Simulation summary

crystal	symmetry	case	functional	result
(101) Au2ZnAt4 surface	I-42m, tetragonal	17.1 Å film	HSE06	calculated E_g 1.58 eV
SnGe6S5Te2	Imm2, orthorhombic	-	r2SCAN	calculated E_g 0.00 eV
Hf4C3	R-3m, rhombohedral	-	MACE-MPA-0 (machine-learned potential)	formation energy -0.91 eV per atom
niobium(IV) oxide (NbO2)	P-1, triclinic	(100) surface plane, 8.3 Å film	PBEsol	specific surface energy 0.89 J/m²
BeZnGe2As4	I-4, tetragonal	-	SOGGA	effective mass of electrons 0.20 mₑ
Ti5IrGa2	I4/mmm, tetragonal	substitutional aluminum on the gallium site (AlGa), 12.5% Al	PBEsol	near-Fermi-level density of states (DOS, window half-width ≈ 0.4 eV) 0.829 states/eV per atom
Co6PdNi	P3m1, trigonal	substitutional copper on the cobalt site (CuCo) (site 5 of 6), 4.17% Cu	r2SCAN	unit cell dimension a 2.532 angstrom; lattice parameter c 16.36 angstrom; mean distance between the dopant and its 12 nearest neighbours 2.509 angstrom; relative change in volume per atom 0.390 %
AgF2H	R-3m	neutral Ag vacancy, 32-atom cell	r2SCAN	avg. 1NN radial relaxation around the defect (+ outward, − inward) 0.250 angstrom; maximum change in position of a host atom 0.320 angstrom